baddeleyite (O2Zr), As_O, O site in a shell of 3 Zr, mean radius 2.09 Å, charge states +2 and +1 with net moments of 1 μB and 0 μB respectively by r²SCAN (remark: it has rearranged away from the named sites; one charge is never the lowest (negative U)) => mass-weighted displacement ΔQ between the charge states (+2/+1) 3.67 amu^½ Å, largest displacement of an atom between the charge states (+2/+1) 0.30 Å
HfSiO4 (I41/amd), B on Si's site next to Ti on Hf's site, charge 0, spin 1/2, about Cs symmetry, nucleus: Hf with 8 O at 2.09 to 2.31 Å, 2.31 Å from the atom with the most spin by HSE06 (remark: hardly checked against measurements for such a metal; a lower, rearranged state exists; the isotropic part lacks core polarization) => isotropic ¹⁷⁷Hf hyperfine coupling a -14.1 MHz, axial ¹⁷⁷Hf hyperfine coupling b (A∥ = a + 2b) -0.57 MHz
dissociation of adsorbed Rh(hfac)(CO)2 into adsorbed Rh(hfac)(CO) and adsorbed CO on Rh(111) carrying 10.2 preadsorbed Si atoms per nm², 1.57 nm² cell, hfac: hexafluoroacetylacetonate by optB88-vdW//rev-vdW-DF2 (remark: the same calculation in rev-vdW-DF2 missed its lab check on clean surfaces' barriers; the barrier may be too high, as the path starts above the reactants' lowest state) => energy of the transition state relative to the gas-phase reactant -1.91 eV
Al(CH3)2Cl* on Al–Ni-terminated NiAl(110) with 3.7 preadsorbed Cp groups per nm², A = 1.64 nm² by RPBE//rev-vdW-DF2 (remark: the same calculation in rev-vdW-DF2 missed its lab check on clean surfaces; the clean surface's cell may differ in width; it binds differently on the clean surface) => change in adsorption energy from the clean surface (positive if weaker) 0.33 eV
uncovered (110) face of tantalum, F atom (in F4Mo; bonded to Mo, and to Ta of the surface; one of 4 alike) of reacted MoF6 (split into F4Mo (on Ta) and 2 × F (on Ta)), areal coverage of 0.81 per square nanometer by r2SCAN ΔSCF on r2SCAN+rVV10 geometries (remark: its lab check passed, but had no case like this; other products may be lower) => core-level F 1s binding energy (from the Fermi level, calibrated to one measured line) 684.58 eV
clean a-HfO2, etch step NF3(g) → 2 F (each on 1 Hf) + NF (on 1 O), with the surface's Hf-O parted (NF3 breaking its N-F bond), cell area 1.19 nm² by rev-vdW-DF2//r2SCAN+rVV10 (remark: not checked against measurements; one patch of a glass that a learned potential made) => activation barrier (from the adsorbed state) 0.00 eV, transition-state energy (relative to the separated reactants) -0.42 eV, reverse barrier 4.27 eV, overall barrier (largest rise from any state to a later one) 0.00 eV
a free-standing (010) film of 6 cation layers cut from polar orthorhombic (Pca21) Hf0.5Zr0.5O2, polar axis c, Hf and Zr in alternate planes, 2×1 cell, bare, doped with 1 Si for Hf per 53 Å² cell, dopants in the outermost cation layer by PBEsol on r2SCAN+rVV10 geometries (remark: the same calculation in r2SCAN+rVV10 missed its lab check) => segregation energy from the film's middle (negative if favorable) -0.914 eV per Si
Ir (Fm-3m), solute Ru on the (111) surface, unreconstructed, with the B step (close-packed, with a triangular microfacet), on the vicinal (332) surface with terraces 12.5 Å wide, one Ru per 8.1 Å of step, with Ru in place of a step-edge Ir atom by r2SCAN+rVV10 on rescaled PBEsol geometries (remark: relaxed with another moment than this method's; a lower electronic state may be missing) => magnetic moment of Ru 1.1 μB
AlN(10-10):F,H (one F per top Al, one H per top N) with 3.2 N nm⁻² each swapped for 3 F, cell area 0.93 nm² by r2SCAN+rVV10 (remark: a rebuilt layer, which a real surface needn't reach) => mean Bader charge before the modification (lifted surface Al bonded to 2 F of the added atoms) 2.53 e, mean Bader charge after the modification (lifted surface Al bonded to 2 F of the added atoms) 2.62 e
wurtzite GaN, P_N-Ga_i, N↑ − N↓ equivalent to 1 μB at q = +2 and 0 μB at q = +1 by DD-r2SCAN (remark: one charge is never the lowest (negative U)) => transition level above valence band (+2/+1) 2.10 eV, transition level below conduction band (+2/+1) 1.59 eV
α-cristobalite SiO2(101) with 4.9 single silanols per nm², band of the antisymmetric C-H stretch of CH3 bonded to Al (2 modes per cell) at the reacting site after the step O-SiMe3* + AlMe2(OiPr) → O-AlMe(OiPr)* + SiMe4 (earlier: SiMe3(NMe2) binds at O-H and loses NMe2 as HNMe2), 1.6 nm² cell by PBEsol (remark: not checked against measurements; the product may have lower forms; rough, from few k-points) => infrared intensity (per cell, summed over both in-plane directions) 12 km/mol
bixbyite In2O3 (Ia-3, No. 206), V_In-V_O, In site in a shell of 6 O, mean radius 2.19 Å, charge states +3 and +2 with net moments of 2 μB and 1 μB respectively by HSE06 (remark: the same atoms are lower as another defect; the host also self-traps holes; such energies were too low in their lab check) => vertical photoionization energy (hole release from charge +3) 1.42 eV
O vacancy near the amorphous Al2O3/amorphous SiO2 interface, d_int = 1.2 Å (in a-Al2O3, from interface #1) by r²SCAN (remark: one site in one model; a metastable level in HSE06; includes a wider rearrangement of the stack; the same calculation in HSE06 missed its lab check) => transition level above valence band of amorphous Al2O3 (+1/0) 2.78 eV
Ge-I, substitutional vanadium, at the measured lattice, charge -1, spin 1, about Td symmetry, nucleus: Ge with 4 Ge at 2.45 Å, 8.0 Å from the atom with the most spin, mean of 12 alike by r2SCAN on HSE06 geometries => net spin on the atom (in its Voronoi cell) -0.003 electrons
InGaZnO4 with an amorphous structure, Zn atom (with a share of the trapped electrons; neighbours O at 2.01, 2.09, 2.30 and 2.31 Å; nearest metal Ga at 2.40 Å; 1.72 Å from the defect) at an O vacancy holding one H (charge -1; as H on metal; the missing O was bonded to 1 In, 1 Ga and 1 Zn; nearest metals Ga at 1.7 Å, Zn at 1.7 Å, In at 2.4 Å, Ga at 2.6 Å and In at 2.9 Å) by HSE06 on r2SCAN geometries (remark: such values missed their lab check; a learned potential made the glass; it may ionize in a larger cell; metals trap two of the electrons, and in HSE06 such forms are almost never as stable as charge +1) => quadrupole coupling C_Q of ⁶⁷Zn 17.7 MHz, field-gradient asymmetry η 0.44
freestanding rutile-type TiO2 (P42/mnm) nanosheet with (110) faces and a thickness of 6 cation layers, (2×1) supercell, clean surfaces, 2 N_O + 1 V_O per 38 Å², dopants in the outermost cation layer by r2SCAN+rVV10 (remark: not checked against measurements; the k-mesh can miss a band edge) => ionisation energy (face near the dopants) 6.56 eV, ionisation energy (far face) 7.37 eV, electron affinity (face near the dopants) 4.49 eV, electron affinity (far face) 5.30 eV, calculated band gap (counting any surface states) 2.1 eV
amorphous In-Ga oxide (In:Ga = 1:2), In atom (neighbours O at 2.13, 2.13, 2.13, 2.17, 2.34 and 2.51 Å; nearest metal Ga at 3.17 Å; 4.41 Å from the defect) at an O vacancy holding one H (charge 0; as H on metal; the missing O was bonded to 3 Ga; nearest metals Ga at 1.6 Å, Ga at 1.9 Å, Ga at 2.3 Å, In at 3.3 Å and In at 3.7 Å) by LAK on r2SCAN geometries (remark: not checked against measurements; a learned potential made the glass; it may ionize in a larger cell; the isotropic part lacks core polarization; this form is never the stable one in HSE06) => isotropic ¹¹⁵In hyperfine coupling 194 MHz, principal ¹¹⁵In hyperfine value (smallest in size) 191 MHz, principal ¹¹⁵In hyperfine value (middle in size) 191 MHz, principal ¹¹⁵In hyperfine value (largest in size) 199 MHz
substitutional Co on Si sites at the (101) twin boundary of MnP-type NiSi, Si-site substitution at the site of greatest compression, GB area per solute 1.01 nm² by r²SCAN (remark: not checked against measurements) => segregation energy from a substitutional site in bulk NiSi (negative if bound) 0.58 eV
H abstraction from adsorbed Ru(chd)(CO)3, giving Ru(cyclo[CH2CHCHCHCHCH])(CO)3* and H*, on ruthenium(10-15) bearing a NH precoverage of 5.9 nm⁻², 1.69 nm² cell, chd: 1,3-cyclohexadiene by harmonic transition-state theory on RPBE//rev-vdW-DF2 (remark: the layer rearranges into a higher form than its reference, and a lower one may exist; an adsorbed state may be short-lived; the search may have missed a lower arrangement of the layer; DFT didn't follow the whole path; may be too fast, as any rise to the separated fragments isn't counted) => log10 of the forward rate constant in s⁻¹ (200 °C) -2.1, log10 of the forward rate constant in s⁻¹ (300 °C) 0.6, log10 of the forward rate constant in s⁻¹ (400 °C) 2.5
Te-substituted GaP (F-43m, P-site dopant fraction 6.25%, dopant concentration 1.5×10²¹ cm⁻³), periodic dopants in charge state q = 0, undoped lattice parameters from r2SCAN by r²SCAN (remark: not checked against measurements) => change from spin-orbit coupling in the Fermi level's depth in the band (undoped host with as many electrons in rigid bands) 0.000 eV
amorphous In-Ga-Zn oxide (In:Ga:Zn = 3:1:1), In atom (bonded to 5 O; 2.86 Å from the defect) at interstitial H (charge +1; as a hydroxyl; nearest metals Zn at 2.2 Å, In at 2.4 Å, In at 2.6 Å, Ga at 2.6 Å and In at 2.9 Å) by r²SCAN (remark: not checked against measurements; a learned potential made the glass; without the cell's charged background, about 0.2 eV higher per unit of positive charge; with the core hole its sign may differ) => initial-state In 1s binding-energy shift (relative to its element's mean in the defect-free film) 0.17 eV, initial-state In 1s binding-energy shift (relative to the same atom without the defect) 0.10 eV
F⁻-assisted reaction Si(OSiH3)3-OH + H2O (aq, Si-O cleavage, SiO2 cluster model), 3 additional explicit water molecules, 1 M etchant, associative mechanism by PBE0-D3(BJ)/SMD//B3LYP-D4 (remark: this method missed its lab check) => Gibbs energy of the reactant complex relative to the separated reactants (25 °C) 15.7 kJ/mol, Gibbs energy of the first transition state relative to the separated reactants (Si-O forms and 2 H transfers, 25 °C) 69.8 kJ/mol, Gibbs energy of the first intermediate relative to the separated reactants (adduct, 25 °C) 59.1 kJ/mol, Gibbs energy of the second transition state relative to the separated reactants (2 H transfers, 25 °C) 65.6 kJ/mol, Gibbs energy of the second intermediate relative to the separated reactants (adduct, 25 °C) 58.1 kJ/mol, Gibbs energy of the third transition state relative to the separated reactants (Si-O breaks, 25 °C) 59.9 kJ/mol
Pr-doped polar orthorhombic ZrO2 (Pca2₁) with Pr on 12.5% of cation sites and charge-compensating vacancies on 3.12% of O sites, fully relaxed, one Zr28Pr4O62 special quasirandom structure (SQS), single-domain, x_1 along the long axis and x_3 along P, with P referenced to fluorite by r2SCAN+rVV10 (remark: not checked against measurements; the polar phase is strongly distorted) => elastic constant C11 310 GPa, elastic constant C22 387 GPa, elastic constant C33 372 GPa, elastic constant C23 137 GPa, elastic constant C13 100 GPa, elastic constant C12 124 GPa
single-atom Al adsorbate on free-standing puckered SnS monolayer by r2SCAN+rVV10 (remark: a further charge may be stable) => most stable charge with Fermi level in mid gap 1 e
aluminum arsenide (AlAs) (F-43m, No. 216), interstitial hydrogen at the 30° Shockley partial with an aluminum core, Burgers vector 1/6⟨112⟩, line along ⟨110⟩, glide plane (111), core structure: glide set, with its core atoms paired along the line, one defect per 16.1 Å of line by HSE06 on r2SCAN geometries (remark: the same calculation in r2SCAN missed its lab check in Si; includes the potential of a charged line, which depends on the cell) => binding energy to the dislocation (positive if they attract, Fermi level at mid-gap, charge +1 at the core and -1 in the bulk) 2.17 eV, binding energy to the dislocation (positive if they attract, charge +1) 2.17 eV
wurtzite Zn0.67Mg0.33O with Al on 8.33% of the cation sites and compensating vacancies on 4.17% of the cation sites, stress-free, one quasi-random Zn26Mg16Al4O48 cell, lowest unconstrained path found for polarization reversal in 48 formula units by HSE06 on r2SCAN+rVV10 geometries (remark: not checked against measurements) => switching barrier 18.7 meV per formula unit
adsorbate-free InP(110), etch step (*P)2(*PH)InBr → the surface without it + InBr(g) (InBr leaving; once the site has reacted with 1 HBr), cell area 1.47 nm² by HSE06-D3(BJ)//r2SCAN+rVV10 (remark: not checked against measurements) => reaction energy (to the separated products) 3.28 eV
Mo substituting for Si at the (211) twin boundary in C11b WSi2, one solute atom per 0.85 nm² by RPBE (remark: not checked against measurements) => segregation energy from a substitutional site in bulk WSi2 (negative if bound) (most stable site) -3.05 eV
hafnium boride (HfB2) (P6/mmm, No. 191), Sn_Hf by optB86b-vdW on r2SCAN geometries (remark: not checked against measurements; may not be converged with the cell's size) => solution energy (against bulk Sn and bulk Hf) 7.06 eV
isolated slab with 6 metal-atom layers built from bulk P42/nmc HfO2 in the (101) orientation, indexed on a 3.6 × 3.6 × 5.2 Å cell, clean surfaces, 1 Ce substituting for Hf per 45 Å² cell, dopants in the central layers by r2SCAN+rVV10 (remark: not checked against measurements) => mean change on doping in the bond vectors of cation layer 1 (counted from the surface, mean of both faces) 0.06 Å, mean change on doping in the bond vectors of cation layer 2 (counted from the surface, mean of both faces) 0.07 Å, mean change on doping in the bond vectors of cation layer 3 (counted from the surface, mean of both faces) 0.10 Å
gas-phase dissociation Ni(OH)(dmap)⁺ → Ni(dmap) + OH⁺, dmap: 1-dimethylamino-2-propoxo by ωB97M-V//ωB97X-D3(BJ) (remark: not checked against measurements) => dissociation energy at 0 K 8.99 eV
adatom-reconstructed clean Si(111)-2×2, reaction Si4H10(g) → Si2H5* + Si2H5* (dissociative adsorption; Si2H5 goes to the Si rest atom and Si2H5 to the Si adatom) at an adatom and the nearest rest atom (bare Si and bare Si), surface supercell of 1.54 nm² by HSE06-D3(BJ)//r2SCAN+rVV10 (remark: r2SCAN+rVV10 missed its lab check on barriers) => activation barrier (from the adsorbed state) 0.32 eV, transition-state energy (relative to the separated reactants) -0.50 eV, reverse barrier 2.30 eV, overall barrier (largest rise from any state to a later one) 0.32 eV